Computed values

Q: What does HSE06 hybrid DFT give for a substitutional N impurity at the C site in 4H-silicon carbide in P6₃mc (polytype: 4H, site: C (hexagonal), charge: +1 e)?
A: The N-Si bond length (4 nearest Si atoms) is 1.90 Å and the harmonic nitrogen–silicon stretch constant for the 4 closest silicon atoms is 4.3 eV/Å².

Task: estimate the r2SCAN meta-GGA result for an interstitial N atom in diamond cubic silicon (defect charge of +1).
Answer: nearest-neighbor N–Si distance 1.69 Å and distance from N to each of its 2nd to 3rd closest Si neighbors 1.79 Å